[rev-vdW-DF2] monoclinic ordered WSe0.25Te1.75 in Pm: mean W–neighbor distance (6 nearest neighbors) = 2.714 Å
[PBE+D3(BJ)] Ta2W2Se7S in Pm, 2 + 2 superlattice: mean W–neighbor distance (6 nearest neighbors) = 2.534 Å, mean Ta–neighbor distance (6 nearest neighbors) = 2.565 Å